| Compound | Symmetry | Method | Theoretical E_g^dir [eV] | Theoretical E_gap with SO coupling [eV] |
|---|---|---|---|---|
| Sr3Si2B6O16 | P-1 | hybrid DFT (HSE06) | 7.81 | 7.67 |